First-principles data

Calculations on rocksalt erbium monophosphide with r²SCAN yield a superconducting transition temperature for μ* = 0.10 without 4f moments of 0.00 K and a superconducting transition temperature for μ* = 0.16 without 4f moments of 0.00 K. With r²SCAN, we obtain for B2 TmCd a superconducting transition temperature for μ* = 0.10 without 4f moments of 0.13 K and a superconducting transition temperature for μ* = 0.16 without 4f moments of 0.00 K. With r²SCAN, we obtain for neodymium diantimonide [Cmce] a superconducting transition temperature for μ* = 0.10 without 4f moments of 0.14 K and a superconducting transition temperature for μ* = 0.16 without 4f moments of 0.00 K. Calculations on Nd3Pt2 [R-3] with r²SCAN yield a superconducting transition temperature for μ* = 0.10 without 4f moments of 3.7 K and a superconducting transition temperature for μ* = 0.16 without 4f moments of 2.1 K.